Computed values

Compound  Case  Method  Remark  Quadrupole coupling C_Q of ¹⁷O [MHz]
low-density amorphous structure of InGaZnO4 at 5.24 grams per cubic centimetre  O atom (bonded to 1 In and 3 Zn; 2.81 Å from the defect) at an O vacancy holding one H (charge -1; as H on metal; the missing O was bonded to 2 Ga and 1 Zn; nearest metals Ga at 1.4 Å, Ga at 1.4 Å, Zn at 1.9 Å, Ga at 3.8 Å and In at 3.8 Å)  HSE06 on r²SCAN geometries  such values missed their lab check; a learned potential made the glass; metals trap two of the electrons, and in HSE06 such forms are almost never as stable as charge +1  1.15